DFT results

Within GGA-PBE, epsilon-In2S3 ((0001) biaxial strain, ε = +1.6%) is found to have a strain energy per atom of 4.771 meV/atom and an avg. in-plane stress (+ = tension) of 2.088 GPa. Within GGA-PBEsol, zinc-blende InP (F-43m) (-2.25% uniaxial strain along [110], other dimensions held) is found to have a strain energy per atom of 4.900 meV/atom and a uniaxial stress (+ tensile, − compressive) of -2.761 GPa. Zr2InS3 (P-3m1, No. 164) ((10-10) biaxial strain, ε = +0.8%) was studied in PET-OMAD-S (machine-learned potential), where its strain energy per atom equals 0.635 meV/atom and its avg. in-plane stress (+ = tension) equals 0.574 GPa. Within PET-MAD-S 1.6 (machine-learned potential), Ba2SnTiO6 (Amm2, No. 38) ((001) biaxial strain, ε = +0.5%) is found to have a strain energy per atom of 0.671 meV/atom and an avg. in-plane stress (+ = tension) of 1.572 GPa. gray As (R-3m, No. 166) (uniaxially strained by +1.2% along [1-100]) was studied in PBE+D4, where its strain energy per atom equals 1.127 meV/atom and its uniaxial stress (+ tensile, − compressive) equals 1.408 GPa. Within rev-vdW-DF2, Ge2InGaTe5 (P3m1, No. 156) ((0001) biaxial strain, ε = +0.75%) is found to have a strain energy per atom of 0.611 meV/atom and an avg. in-plane stress (+ = tension) of 0.509 GPa. Ga5AlAs6 (Cm, No. 8) (+1% (001) biaxial strain, out-of-plane dimension fixed) was studied in GFN1-xTB (tight binding), where its strain energy per atom equals 1.824 meV/atom and its avg. in-plane stress (+ = tension) equals 1.220 GPa. L10 PtPd (P4/mmm, No. 123) ((001) biaxial strain, ε = -0.5%) was studied in MACE-MPA-0 (machine-learned potential), where its strain energy per atom equals 0.491 meV/atom and its avg. in-plane stress (+ = tension) equals -1.028 GPa. A sheet of GaS (+1.2% biaxial strain in its plane) was studied in LDA, where its strain energy per atom equals 2.729 meV/atom and its mean in-plane stress (σ_xx + σ_yy)/2 (negative in compression) equals 1.296 N/m. Within GGA-PBE, Lu4ScGaAl2O12 (R3, No. 146) (uniaxially strained by +1.2% along [1-100]) (remark: doubtful: it includes the strain energy of another functional's geometry) is found to have a strain energy per atom of -0.894 meV/atom. Within PET-OMAD-S (machine-learned potential), MgLiSn (F-43m, No. 216) (under uniaxial strain of +3% in the [111] direction, other dimensions fixed) is found to have a strain energy per atom of 2.859 meV/atom and a uniaxial stress (+ tensile, − compressive) of 1.345 GPa. CoPt2Ni2Si4 (P3m1, No. 156) (under uniaxial strain of +1% in the [0001] direction, other dimensions fixed) was studied in SevenNet-0 (machine-learned potential), where its strain energy per atom equals 0.982 meV/atom and its uniaxial stress (+ tensile, − compressive) equals 2.201 GPa. Ba2BiTaO6 (R-3, No. 148) ((10-10) biaxial strain, ε = +0.8%) was studied in PET-OMAD-S+D3(BJ) (machine-learned potential) (remark: doubtful: the cells may differ in a second way, such as a distortion that only some of them made, so their differences needn't come from the stated change), where its strain energy per atom equals -0.583 meV/atom and its avg. in-plane stress (+ = tension) equals 0.428 GPa. Within GGA-PBEsol, In2PAs (I-42d, No. 122) (uniaxially strained by +1.5% along [001]) is found to have a strain energy per atom of 0.995 meV/atom and a uniaxial stress (+ tensile, − compressive) of 0.803 GPa. Within PET-MAD-S 1.6 (machine-learned potential), PdNiSi2 (P21/m) (+0.75% biaxial strain in the (001) plane) is found to have a strain energy per atom of 1.095 meV/atom and an avg. in-plane stress (+ = tension) of 1.729 GPa. Within GGA-PBEsol, K2PdCl4 (P4/mmm, No. 123) ((100) biaxial strain, ε = +1.2%) is found to have a strain energy per atom of 0.592 meV/atom and an avg. in-plane stress (+ = tension) of 0.363 GPa. OsSbSe (P21/c, No. 14) ((001) biaxial strain, ε = +0.8%) was studied in CHGNet 0.3.0 (machine-learned potential), where its strain energy per atom equals 1.015 meV/atom and its avg. in-plane stress (+ = tension) equals 0.991 GPa. W4Mo (R-3m, No. 166) (+2% (0001) biaxial strain, out-of-plane dimension fixed) was studied in PET-OMAD-S (machine-learned potential), where its strain energy per atom equals 24.29 meV/atom and its avg. in-plane stress (+ = tension) equals 11.92 GPa. cubic perovskite CsHgF3 ((001) biaxial strain, ε = +2%) was studied in PBE+D3(BJ), where its strain energy per atom equals 5.740 meV/atom and its avg. in-plane stress (+ = tension) equals 2.301 GPa. Within GGA-PBE, GeSi5C5Sn (R3, No. 146) ((0001) biaxial strain, ε = +2%) is found to have a strain energy per atom of 13.16 meV/atom and an avg. in-plane stress (+ = tension) of 7.936 GPa. Within GGA-PBE, spinel ZnIn2O4 (Fd-3m, No. 227) ((001) biaxial strain, ε = -0.5%) is found to have a strain energy per atom of 0.472 meV/atom and an avg. in-plane stress (+ = tension) of -0.943 GPa. Within GGA-PBEsol, AgCoO2 (R-3m) (-0.75% uniaxial strain along [0001]) is found to have a strain energy per atom of 0.588 meV/atom and a uniaxial stress (+ tensile, − compressive) of -2.366 GPa. Within GGA-PBEsol, Al3As2Sb (P3m1) (-1.5% biaxial strain in the (11-20) plane) is found to have a strain energy per atom of 4.742 meV/atom and an avg. in-plane stress (+ = tension) of -2.034 GPa. Within PET-OMAD-S (machine-learned potential), Pd3PtAl3Ge (R3, No. 146) ((0001) biaxial strain, ε = +1.6%) is found to have a strain energy per atom of 5.410 meV/atom and an avg. in-plane stress (+ = tension) of 3.684 GPa.